When the gas-phase reaction AlH2(NHMe) → AlH3 + HN=CH2 is calculated with PBE0-D3(BJ), the imaginary frequency of the transition state (absolute value) is 380 cm-1, the breaking C-H bond length in the transition state is 1.992 Å, the breaking Al-N bond length in the transition state is 2.021 Å and the forming Al-H bond length in the transition state is 1.668 Å.
When the gas-phase dissociation InMe2(GeH3) → InMe2 + GeH3 is calculated with PBE0-D3(BJ)//ωB97X-D3(BJ) (remark: not checked against measurements), the bond cleavage energy at 0 K is 2.58 eV.
We ran DFT-PBEsol on the solute In on the (110) surface of Mo (space group Im-3m) (unreconstructed, with the step along [1-11], on the vicinal (5 4 -1) surface with terraces 11.5 Å wide, one In per 8.1 Å of step, with In in place of a top-layer Mo atom in the terrace's middle) and found that its Δz above the unrelaxed top layer of the terrace is 0.55 Å and its minimum In-Mo distance is 2.86 Å.
We ran DFT-PBEsol on wz-GaN with a cation-site Sc concentration of 16.7% ((0001) thin film under 0% biaxial strain, one quasirandom Ga<sub>40</sub>Sc<sub>8</sub>N<sub>48</sub> supercell) (remark: not checked against measurements) and found that its v<sub>L</sub> along c at constant D is 7.40 km/s.
We ran r2SCAN+rVV10 on the ligand transfer F* + SiCl(CH3)3 → Cl* + SiF(CH3)3, which hands Cl to a top Zr atom (originally bonded to 6 F) on β-ZrF<sub>4</sub> (100) surface (lateral cell area of 1.54 nm²) and found that its zero-point correction to the activation barrier from the adsorbed state is -0.02 eV, its ΔZPE of the transition state relative to the separated reactants is -0.01 eV, its ZPE correction to the adsorption energy before reaction is 0.01 eV and its zero-point contribution to the reaction energy with reactants and products both at infinite separation is 0.01 eV.
When the Σ59 (553)[1-10] symmetric tilt grain boundary in diamond-cubic C is calculated with hybrid DFT (HSE06) (remark: not checked against measurements; the work of separation may be too high; may not be converged; the cut leaves faces that lie above the crystal's plain ones), the W<sub>sep</sub> is 7.74 J/m².
When a single Mo adatom on a 1-ML pseudomorphic Ti overlayer on Ta(110) is calculated with transition-state theory on PBEsol (remark: not checked against measurements; the program warned about an electronic state; the added element's arrangement is assumed; the prefactor is assumed, and may be tenfold off), the single-path rate of place exchange between adatom and surface atom at 25 °C is 82 s⁻¹, the single-path rate of place exchange between adatom and surface atom at 100 °C is 12000 s⁻¹, the single-path rate of place exchange between adatom and surface atom at 250 °C is 3.6e+06 s⁻¹ and the single-path rate of place exchange between adatom and surface atom at 400 °C is 8.4e+07 s⁻¹.
We ran optB88-vdW//rev-vdW-DF2 on the elementary step cyclo[C(CH<sub>2</sub>)CCCCHCH]* → cyclo[C(CH)CCCCHCH]* + H* on the Ru(10-15) surface (remark: not checked against measurements) and found that its reaction energy for separately adsorbed reactants and products is 0.16 eV.
When the gas-phase dissociative ionization e⁻ + SnHBr3 → SnHBr2 + Br⁺ + 2 e⁻ is calculated with B2GP-PLYP-D3(BJ)//ωB97X-D3(BJ) (remark: not checked against measurements), the thermodynamic threshold energy at 0 K is 14.81 eV.
When the C–Os pair (neutral atoms, isolated) (lowest electronic state found, head-on collision, vs. center-of-mass energy) is calculated with scalar-relativistic CCSD(T) (remark: not checked against measurements; less sure, as one determinant describes the pair poorly), the r<sub>min</sub>(E = 300 eV) is 0.643 Å.
We ran transition-state theory on rev-vdW-DF2//r2SCAN+rVV10 on MoCl5 adsorbed on a full inhibitor layer of butanal (bound by butanal → C4H7O* + H*; 3.8 per nm²), less one molecule per cell, on bare C54 TiSi<sub>2</sub>(001) surface (A = 1.57 nm², P = 10 Pa) (remark: not checked against measurements; a better pose may have been missed; the slab has a lower form; with estimated vibrations) and found that its log10 θ<sub>mol</sub>,eq (fractional, non-reactive) at 400 °C is -3.4.
When the reaction N-H* + Mo(C6H6)2 → N-Mo(C6H6)(C6H6·H)* on non-crystalline Si<sub>3</sub>N<sub>4</sub> with 4.3 surface NH<sub>2</sub> and 4.3 surface NH per square nanometer (A = 1.16 nm², P = 10 Pa) is calculated with transition-state theory on rev-vdW-DF2//r2SCAN+rVV10 (remark: this method missed its lab check on sticking probabilities; a lower path may exist; a structure isn't fully relaxed; an approximate top, which may be no true saddle; its edge-sharing tetrahedra may be unusually reactive; one patch of a glass that a learned potential made; the product can fall back, so it assumes a further step that takes 1 s; the slab has a lower form), the log10 of net reaction events per site per second at 150 °C, disregarding competing reactions is -18.9, the log10 of net reaction events per site per second at 250 °C, disregarding competing reactions is -18.0, the log10 of net reaction events per site per second at 350 °C, disregarding competing reactions is -17.3 and the log10 of net reaction events per site per second at 450 °C, disregarding competing reactions is -16.8.
We ran hybrid DFT (HSE06) on the N–vacancy complex (N<sub>C</sub>–V<sub>C</sub>) in beta-SiC (3C polytype, charge 0, spin 1/2, about Cs symmetry, nucleus: Si with 2 C at 2.01 to 2.02 Å and 3 Si at 2.37 to 2.64 Å, 2.63 Å from the atom with the most spin) and found that its integrated spin magnetization in the atom's Voronoi volume is 0.105 electrons, its spin-up minus spin-down s occupation in the atom's PAW sphere is -0.010 electrons, its PAW-sphere p spin population of the atom is 0.001 electrons and its d-projected spin magnetization within the atom's PAW sphere is 0.029 electrons.
We ran r2SCAN with half a core hole on an O atom (neighbours Ga at 1.83 Å (which has 4 O), In at 2.06 Å (5 O), Zn at 2.19 Å (5 O)) in amorphous oxide with a metal composition of In:Ga:Zn = 1:2:1 (defect-free, melt-quenched sample 2, broadened by 1 eV, energy scale aligned to the experimental peak of ZnO) (remark: not checked against measurements; a learned potential made the glass) and found that its maximum cross-section σ<sub>max</sub> of the 1st of 4 O K-edge absorption peaks is 0.95 Mb, its absolute height of the 2nd of 4 peaks in the oxygen K-edge absorption spectrum is 0.98 Mb, its peak absorption cross section σ<sub>peak</sub> at the oxygen K edge (3rd peak out of 4) is 0.84 Mb and its σ<sub>peak</sub> (O K-edge, peak 4 of 4) is 0.56 Mb.
When a C atom (bonded to 3 H and N; one of 4 alike) of intact adsorbed SiMe2(NMe2)2 on bare (-111) surface of monoclinic HfO<sub>2</sub> (adsorption density 0.76 nm⁻²) is calculated with r2SCAN ΔSCF on r2SCAN+rVV10 geometries (remark: its lab check passed, but had no case like this; at best metastable, as a reacted form is lower), the C 1s binding energy (referenced to the vacuum level of the adsorbate-free surface, calibrated to one measured line) is 291.06 eV.
We ran PBE0-D3(BJ)//ωB97X-D3(BJ) on the gas-phase DEA reaction IrF<sub>5</sub> + e⁻ → IrF<sub>4</sub> + F⁻ (remark: not checked against measurements; includes a large, rough spin-orbit shift) and found that its thermodynamic threshold energy at 0 K is -1.29 eV.
We ran optB88-vdW//rev-vdW-DF2 on adsorbed MoBr<sub>4</sub> on Si-terminated Mo<sub>3</sub>Si(110) (remark: the same calculation in rev-vdW-DF2 missed its lab check on binding energies) and found that its harmonic free energy of adsorption at 10 Pa and 200 °C is -2.03 eV, its harmonic free energy of adsorption at 10 Pa and 300 °C is -1.73 eV and its harmonic free energy of adsorption at 10 Pa and 400 °C is -1.44 eV.
When a Ga atom (neighbours O at 1.84, 1.87, 1.87, 1.98 and 2.20 Å; nearest metal Ga at 2.96 Å) in amorphous oxide with a metal composition of In:Ga:Zn = 3:1:1 (defect-free, melt-quenched sample 2) is calculated with r2SCAN ΔSCF (remark: not checked against measurements; a learned potential made the glass), the XPS chemical shift ΔE<sub>b</sub> of the Ga 2p level relative to its mean in the defect-free film is 0.11 eV.
We ran HSE06 on r2SCAN geometries on an H atom (neighbours Ga at 1.67 Å (which has 3 O), Zn at 1.75 Å (3 O); nearest O at 2.64 and 2.67 Å) at an O vacancy holding one H (charge -1; as H on metal; the missing O was bonded to 2 Ga and 1 Zn; nearest metals Zn at 1.7 Å, Ga at 1.8 Å, Ga at 2.6 Å, Zn at 2.9 Å and In at 3.2 Å) in amorphous In-Ga-Zn oxide (In:Ga:Zn = 2:1:2) (remark: such values missed their lab check, which had only other elements; a learned potential made the glass; it may ionize in a larger cell; metals trap two of the electrons, and in HSE06 such forms are almost never as stable as charge +1; includes a lasting rearrangement of the glass) and found that its ²H quadrupole coupling constant C_Q is 0.074 MHz and its asymmetry η<sub>Q</sub> of the quadrupole coupling tensor is 0.18.
When gaseous Cr(CO)4 (name: tetracarbonylchromium) is calculated with B2GP-PLYP-D3(BJ)//ωB97X-D3(BJ) (remark: this method's mean absolute error is over its lab check's limit; a ground state's spin is unsure), the adiabatic IP is 7.90 eV.
We ran r2SCAN+rVV10 on the removal of one surface atom as LaCl3(g) on restructured, hydroxylated h-La<sub>2</sub>O<sub>3</sub>(0001) surface bearing OH, after uptake of 5.0 HCl molecules per nm² (lateral cell area of 1.20 nm²) (remark: not checked against measurements; a rebuilt layer, which a real surface needn't reach; an upper bound) and found that its minimum removal energy over the sites sampled, any ligands coming from the surface is 4.71 eV.
We ran RPBE + a wind-force scattering model on the exchange of a host Al atom with a neighboring Al vacancy in Al<sub>3</sub>Lu (space group Pm-3m) (2.94 Å hop along (0.5, 0, 0.5) in fractional coordinates) (remark: the same calculation in r2SCAN missed its lab check; its sign is often wrong in transition metals) and found that its K (= Z*<sub>w</sub>·ρ, j ∥ jump direction, negative along the electron flow) is -106 uOhm cm.
When the bcc Mo(110) / CsCl-type NiAl(110) junction (listed from the bottom up, matched at 6:4 surface cells, strained by up to 2.5%, each crystal's close-packed rows turned from the last one's by 16°) is calculated with DFT-PBEsol (remark: the same calculation in r2SCAN missed its lab check; an idealized interface), the work of adhesion between the lower Mo and the upper NiAl is 3.88 J/m².
We ran ωB97M-V//ωB97X-D3(BJ) on the gas-phase dissociative ionization e⁻ + GeCl3(OPh) → GeCl3 + OPh⁺ + 2 e⁻ (remark: not checked against measurements) and found that its thermodynamic threshold energy at 0 K is 11.38 eV.